Calculated properties

Within transition-state theory on r²SCAN+rVV10, the reaction Y-O-H* + Ti(OMe)4 → Y-O-Ti(OMe)3* + MeOH (next cycle's ligand exchange; following O-H* + YCp3 → O-Y(C5H5)2* + CpH and then O-Y(C5H5)2* + H2O → O-Y(C5H5)(OH)* + CpH and then O-Y(C5H5)(OH)* + H2O → O-Y(OH)2* + CpH; the grafted Y is bonded to three O and one OH of the surface) on α-cristobalite SiO2(101) with 4.9 single silanols per nm² (1.63 nm² cell) (remark: this method missed its lab check on barriers; a surface group had already gained or lost an atom, unlike in the equation; the products lie above the transition state; the reference surface relaxed to a lower form; the starting fragment isn't quite the equation's) is found to have a log10 of the rate constant of crossing the barrier in s⁻¹ (from the adsorbed state, 100 °C) of 1.4, a log10 of the rate constant of crossing the barrier in s⁻¹ (from the adsorbed state, 200 °C) of 3.8, a log10 of the rate constant of crossing the barrier in s⁻¹ (from the adsorbed state, 300 °C) of 5.3 and a log10 of the rate constant of crossing the barrier in s⁻¹ (from the adsorbed state, 400 °C) of 6.4.
A Hf atom (bonded to 6 O at 1.96 to 2.30 Å; 1.9 Å from the defect's centre; 2.2 Å into the amorphous HfO2 from the interface) at an O vacancy (charge +2; 1.1 Å into the amorphous HfO2 from the interface) in a stack of a-HfO<sub>2</sub>/ML-WS<sub>2</sub> was studied in HSE06 ΔSCF on HSE06+D3(BJ) geometries (remark: atoms' shifts narrowly missed their lab check; one small model of the interface; atoms move off their sites; the defect has rebonded away from its first site; the frozen core made Hf's shifts 21% too large in test molecules), where its core-level Hf 4f binding-energy shift (relative to the mean line inside the amorphous HfO2 without the defect) equals 0.76 eV.
CH3O adsorbed on Al/Ru-terminated RuAl(110) was studied in RPBE//rev-vdW-DF2 (remark: the same calculation in rev-vdW-DF2 missed its lab check), where its formation energy (against CH4(g), H2O(g) and H2(g)) equals 0.98 eV.
the step Ir(CH<sub>2</sub>CHCH<sub>2</sub>)* + O* ⟶ CH<sub>2</sub>CH(CH<sub>2</sub>)O* + Ir* on the Ir(100) slab was studied in optB88-vdW//rev-vdW-DF2 (remark: the same calculation in rev-vdW-DF2 missed its lab check; the saddle is only one stage's, and another may be higher; DFT didn't follow the whole path; an earlier saddle may be higher), where its activation barrier from the separately adsorbed reactants equals 1.28 eV.
Sr at the Ge position in cristobalite-like germanium diselenide [I-42d, no. 122] was studied in r²SCAN+rVV10, where its Bader charge of the Sr atom (defect charge +2) equals 1.51 e, its Bader charge of the Sr atom (defect charge +1) equals 1.51 e, its Bader charge of the Sr atom (defect charge 0) equals 1.50 e and its Bader charge of the Sr atom (defect charge -2) equals 1.48 e.
Within r²SCAN+rVV10, a slab model of the orthorhombic Pca21 Hf<sub>0.5</sub>Zr<sub>0.5</sub>O<sub>2</sub> (001) surface (free-standing, 6 cation layers) (polar axis c, Hf and Zr in alternate planes, with 1 × (O replaced by N on the positive face and O replaced by F on the negative face) per 26 Å² cell) (remark: not checked against measurements; rough, as the bare film leaves this phase) is found to have an energy change from the bare film (per pair of charges put on the faces, taking up HF and NH3 and giving off H2O, negative if favorable) of 2.520 eV.
Within DFT-r2SCAN, Bi at the Σ13 (320)[001] STGB in fcc Cu (solute swapped for a Cu atom 1.7 Å from the plane of the boundary, one per 0.69 nm² of boundary area) (remark: this method missed its lab check) is found to have a segregation energy from a substitutional site in bulk Cu (negative if bound) of -0.91 eV.
Within DFT-r2SCAN, a Zn atom (bonded to 4 O; 3.67 Å from the defect) at interstitial H (charge -1; as a hydroxyl; nearest metals Ga at 2.4 Å, Ga at 2.6 Å, Zn at 2.7 Å, Ga at 3.0 Å and Ga at 3.2 Å) in amorphous Ga-Zn-O with Ga:Zn = 5:1 (remark: not checked against measurements; a learned potential made the glass; metals trap two of the electrons; includes a lasting rearrangement of the glass; without the cell's charged background, about 0.2 eV higher per unit of positive charge; with the core hole its sign may differ) is found to have an initial-state Zn 1s binding-energy shift (relative to its element's mean in the defect-free film) of -0.24 eV and an initial-state Zn 1s binding-energy shift (relative to the same atom without the defect) of 0.10 eV.
Within PBEsol on r²SCAN geometries, interstitial Rh in amorphous SnO<sub>2</sub> (E<sub>F</sub> at midgap) (remark: not checked against measurements; a learned potential made the glass; charge or spin leaves the guest in some cells; this method may prefer other sites) is found to have a most stable charge state of 3 e.
Within r²SCAN on r²SCAN+rVV10 geometries, a C atom (bonded to O and Co, and to O of the surface) of intact adsorbed Co(CO)3(NO) on hydroxylated monoclinic HfO2(-111), with 2.3 terminal OH and 2.3 bridging OH per nm² (coverage 0.76 per nm²) (remark: a bond of the surface opens; less sure, as electrons probably drifted into a level that the hole pulls down) is found to have a Bader charge of C (with the core hole, counting its charge) of 0.43 e and an adsorbate's gain of Bader electrons with the core hole (which overstates the charge transfer) of 0.72.
Within G0W0@ωB97X-D3(BJ)//ωB97X-D3(BJ), gaseous PH(NEt2)2 (name: bis(diethylamino)phosphine) is found to have a binding energy of occupied level 13 (counted from the highest, with levels of like energy grouped) of 14.8 eV, a binding energy of occupied level 14 (counted from the highest, with levels of like energy grouped) of 15.6 eV, a binding energy of occupied level 15 (counted from the highest, with levels of like energy grouped) of 16.1 eV, a binding energy of occupied level 16 (counted from the highest, with levels of like energy grouped) of 16.6 eV, a binding energy of occupied level 17 (counted from the highest, with levels of like energy grouped) of 18.1 eV and a binding energy of occupied level 18 (counted from the highest, with levels of like energy grouped) of 19.1 eV.
Within r²SCAN-D4//ωB97X-D3(BJ), the gas-phase oxidative addition MoHCp(CO)2 + CH4 → MoH2(CH3)Cp(CO)2 (remark: the same calculation in ωB97M-V missed its lab check on transition metals' reaction enthalpies; the path may end in a higher isomer of the product) is found to have a reaction enthalpy at 298 K of -17.5 kJ/mol.
Interstitial Rh in beta-Si3N4 [P63/m] (charge +2, spin 1/2, about Ci symmetry, nucleus: N with 3 Si at 1.78 to 1.80 Å and 1 Rh at 2.29 Å, 2.29 Å from the atom with the most spin, mean of 2 alike, the higher in isotropic coupling's size of 2 such) was studied in DFT-HSE06, where its isotropic ¹⁴N hyperfine coupling a equals 3.34 MHz, its axial ¹⁴N hyperfine coupling b (A∥ = a + 2b) equals 0.52 MHz, its quadrupole coupling eQVzz/h of ¹⁴N equals 0.67 MHz, its field-gradient asymmetry η equals 0.72, its net spin on the atom (in its Voronoi cell) equals 0.004 electrons and its net s spin on the atom (in its PAW sphere) equals 0.001 electrons.
Within PBEsol on rescaled r²SCAN geometries, a free-standing 0.65 nm diameter [2-1-10] nanowire of VSi2 [P6222] (12 atoms per repeat, as V4Si8, 300 K, current along the wire) (remark: not checked against measurements; partly reconstructed from the ideal cut; functionals differ widely on its moments) is found to have a ballistic conductance of 3.01 G₀, a ballistic conductance per cross-sectional area of 0.707 ×10¹⁵ S/m², a ratio to the bulk's ballistic conductance per area of 1.64, a ratio to the bulk's conductivity (at the same constant relaxation time) of 2.12 and a share of the ballistic conductance in the majority spin channel of 54 %.
Within rev-vdW-DF2//r²SCAN+rVV10, the reaction Zn(CH3)2(g) → ZnCH3* + CH3* (dissociative adsorption; ZnCH3 goes to the As atom and CH3 to the Ga atom) at two top atoms that face each other across a trough (bare Ga and bare As) on adsorbate-free GaAs(110) (1.35 nm² simulation cell) (remark: not checked against measurements) is found to have an adsorption energy before reaction (negative if bound) of -0.47 eV and a reaction energy (from the separated reactants to the product) of -0.63 eV.
The band of the Ge-H stretch of GeH3 bonded to Ge (one mode per cell) at the reacting site after the step Ge2H6(g) → GeH3* + GeH3* (at two bonded surface atoms (bare Si and bare Ge)) on otherwise H-covered Si(110) (1.3 nm² cell) was studied in r²SCAN+rVV10 (remark: the product may have lower forms), where its harmonic wavenumber equals 2167 cm-1, its anharmonic wavenumber (Morse estimate) equals 2090 cm-1 and its harmonic wavenumber with D in place of H equals 1544 cm-1.